| Compound | Case | Method | Remark | Binding energy Eb of the hafnium 4f7/2 level with respect to the vacuum level of the surface without adsorbates (calibrated to one measured line) [eV] |
|---|---|---|---|---|
| a-InGaZnO4 with OH coverage of 6.9 nm⁻² | Hf atom (in Cl2Hf; bonded to 2 Cl, and to 2 O of the surface) of the adsorbed product of the step O-H* + O-HfCl3* → (O)2HfCl2* + HCl (earlier: HfCl4 binds at O-H and loses Cl as HCl), coverage = 0.86/nm2 | PBEsol ΔSCF on r2SCAN+rVV10 geometries | its lab check passed, but had no case like this; one small patch, and a learned potential made the glass; the surface is metastable, as it has a lower form; its calibration, in a metal, may not carry over; the product may have lower forms; less sure for a transition metal in a compound | 20.53 |